According to MACE-MPA-0 (machine-learned potential), CoCu₂Ti (P4mm, tetragonal) has a formation energy per atom of -0.1 eV/atom. At the PBEsol level, Zn₃InAl₆ (P1, triclinic) shows a formation energy per atom of 0.1 eV/atom. At the PBEsol level, TiNbCu₂ (P2/m, monoclinic) shows a formation energy per atom of 0.0 eV/atom. According to PET-OMAD-S (machine-learned potential), TiNbAl₆ (Cmmm, orthorhombic) has a formation energy per atom of -0.4 eV/atom.